Calculated properties

CuAu-ordered Al₀.₅In₀.₅As, under uniaxial strain of +0.8% in the [110] direction
functional: DFT-PBEsol
avg. transverse strain ε_T: -0.278 %

Zr₃O (R32), under uniaxial strain of -3% in the [112̄0] direction
functional: DFT (LDA)
avg. transverse strain ε_T: 1.101 %